DFT results

α-AlF3 (01-12) surface with one additional AlF3 unit on it, reaction Al* + F* + Hacnac(g) → Al(acnac)* + HF(g) (acnac = 4-iminopent-2-en-2-olate) at the added Al atom (originally bonded to 5 F), 1.92 nm² cell
functional: ωB97M-V//r2SCAN+rVV10
remark: not checked against measurements; a state may be metastable
reaction energy of ligand uptake: -0.64 eV

a-HfOF2, reaction Hf* + F* + Hacac(g) → Hf(acac)* + HF(g) at a top Hf atom (originally bonded to 6 F), 1.39 nm² cell
functional: r2SCAN+rVV10
remark: not checked against measurements; one site of one small amorphous model
reaction energy of ligand uptake: -0.63 eV

fluorinated monoclinic HfO2(-111) surface at a F coverage of 18.3 nm⁻², reaction HfCl3* + F* + SiCl4(g) → HfCl4* + SiFCl3(g) at a top Hf atom (originally bonded to 6 F; already out on the surface, 6.3 Å from its lattice site), in a rebuilt form of the surface, 1.31 nm² cell
functional: rev-vdW-DF2//r2SCAN+rVV10
remark: not checked against measurements; a state may be metastable; includes a rearrangement of the surface; the surface has many rebuilt forms, and lower ones may exist; the surface is metastable, as it has a lower form
reaction energy of ligand uptake: 0.10 eV

(110) facet of CuCl, reaction Cu* + Cl* + HCOOH(g) → Cu(HCOO)* + HCl(g) at a top Cu atom (originally bonded to 3 Cl), 1.60 nm² cell
functional: ωB97M-V//r2SCAN+rVV10
remark: not checked against measurements; the whole slab distorted, so it may not be the real surface
reaction energy of ligand uptake: 1.01 eV

fluorinated alpha-Al2O3(0001), 10.2 F/nm², reaction Al* + F* + H2O(g) → Al(OH)* + HF(g) at a top Al atom (originally bonded to 3 F and 3 O), in a rebuilt form of the surface, 1.37 nm² cell
functional: RPBE//r2SCAN+rVV10
remark: not checked against measurements; the surface has many rebuilt forms, and lower ones may exist
reaction energy of ligand uptake: -0.08 eV

a-ZrF4, reaction Zr(CH3)3* + F* + CH4(g) → Zr(CH3)4* + HF(g) at a top Zr atom (originally bonded to 6 F), 1.39 nm² cell
functional: rev-vdW-DF2//r2SCAN+rVV10
remark: not checked against measurements; one site of one small amorphous model
reaction energy of ligand uptake: 3.51 eV

ZnF2(110) carrying one additional ZnF2 formula unit, reaction Zn(OCH3)* + F* + CH3OH(g) → Zn(OCH3)2* + HF(g) at the added Zn atom (originally bonded to 5 F), 1.65 nm² cell
functional: HSE06-D3(BJ)//r2SCAN+rVV10
remark: not checked against measurements
reaction energy of ligand uptake: 0.15 eV

β-ZrF4(100), reaction Zr(OH)* + F* + H2O(g) → Zr(OH)2* + HF(g) at a top Zr atom (originally bonded to 6 F), 1.54 nm² cell
functional: ωB97M-V//r2SCAN+rVV10
remark: not checked against measurements
reaction energy of ligand uptake: 0.27 eV

unmodified anatase TiO2(101), reaction Ti(tfac)2* + Htfac(g) → Ti(tfac)3* + H* (on O) (tfac = trifluoroacetylacetonate) at a top Ti atom (originally bonded to 5 O), 1.55 nm² cell
functional: ωB97M-V//r2SCAN+rVV10
remark: not checked against measurements; a state may be metastable; crowded by its periodic images
reaction energy of ligand uptake: -0.87 eV

chlorinated m-HfO2(-111) with 9.2 Cl/nm², reaction Hf(CF3COO)* + Cl* + CF3COOH(g) → Hf(CF3COO)2* + HCl(g) at a top Hf atom (originally bonded to 4 O and 3 Cl), 1.31 nm² cell
functional: ωB97M-V//r2SCAN+rVV10
remark: not checked against measurements; includes the strain of a crowded layer; may include a rearrangement of the surface
reaction energy of ligand uptake: -0.50 eV

clean hexagonal La2O3(0001) surface, reaction LaCl3* + PMe3(g) → LaCl3(PMe3)* at a top La atom (originally bonded to 6 O), 1.20 nm² cell
functional: HSE06-D3(BJ)//r2SCAN+rVV10
remark: not checked against measurements; a state may be metastable
reaction energy of ligand uptake: -0.55 eV

(10-14) facet of MnCl2, reaction Mn(NH2)* + Cl* + NH3(g) → Mn(NH2)2* + HCl(g) at a top Mn atom (originally bonded to 5 Cl), 1.58 nm² cell
functional: HSE06-D3(BJ)//r2SCAN+rVV10
remark: not checked against measurements
reaction energy of ligand uptake: 1.08 eV

(10-10) facet of LaCl3, reaction La(CH3COO)2* + Cl* + CH3COOH(g) → La(CH3COO)3* + HCl(g) at a top La atom (originally bonded to 8 Cl), 1.96 nm² cell
functional: HSE06-D3(BJ)//r2SCAN+rVV10
remark: not checked against measurements
reaction energy of ligand uptake: 0.03 eV

clean β-Ga2O3(010), reaction Ga* + iPrOH(g) → Ga(OiPr)* + H* (on O) at a top Ga atom (originally bonded to 3 O), 1.37 nm² cell
functional: rev-vdW-DF2//r2SCAN+rVV10
remark: not checked against measurements; a state may be metastable; the surface is metastable, as it has a lower form
reaction energy of ligand uptake: -2.90 eV

β-PbF2(111), reaction Pb* + PMe3(g) → Pb(PMe3)* at a top Pb atom (originally bonded to 7 F), 1.35 nm² cell
functional: RPBE//r2SCAN+rVV10
remark: not checked against measurements
reaction energy of ligand uptake: -0.16 eV

bare bixbyite Y2O3(111) surface, reaction Y(OCH3)2* + CH3OH(g) → Y(OCH3)3* + H* (on O) at a top Y atom (originally bonded to 5 O), 1.94 nm² cell
functional: rev-vdW-DF2//r2SCAN+rVV10
remark: not checked against measurements
reaction energy of ligand uptake: -1.70 eV

(-111) facet of HfF4, reaction Hf* + F* + Sn(acac)2(g) → Hf(acac)* + SnF(acac)(g) at a top Hf atom (originally bonded to 6 F), 1.78 nm² cell
functional: r2SCAN+rVV10
remark: not checked against measurements
reaction energy of ligand uptake: -1.10 eV

GaN(0001) with 0.75 ML F (relative to top-layer Ga), reaction Ga(Me2amd)* + F* + H(Me2amd)(g) → Ga(Me2amd)2* + HF(g) (Me2amd = N,N'-dimethylacetamidinate) at a top Ga atom (originally bonded to 3 N and 3 F), 1.40 nm² cell
functional: r2SCAN+rVV10
remark: not checked against measurements; a state may be metastable; the polar slab has an unscreened field
reaction energy of ligand uptake: 2.80 eV

GaF3(01-12) with one added GaF3 unit, reaction Ga(PMe3)* + PMe3(g) → Ga(PMe3)2* at the added Ga atom (originally bonded to 6 F), 2.01 nm² cell
functional: r2SCAN+rVV10
remark: not checked against measurements; a state may be metastable
reaction energy of ligand uptake: -1.57 eV

α-PdCl2(110), reaction Pd(OCH3)* + Cl* + CH3OH(g) → Pd(OCH3)2* + HCl(g) at a top Pd atom (originally bonded to 4 Cl), 1.55 nm² cell
functional: HSE06-D3(BJ)//r2SCAN+rVV10
remark: not checked against measurements
reaction energy of ligand uptake: 0.90 eV

(01-12) facet of InF3, reaction In(PEt3)* + PEt3(g) → In(PEt3)2* at a top In atom (originally bonded to 6 F), 1.17 nm² cell
functional: r2SCAN+rVV10
remark: not checked against measurements; a state may be metastable; crowded by its periodic images
reaction energy of ligand uptake: -0.23 eV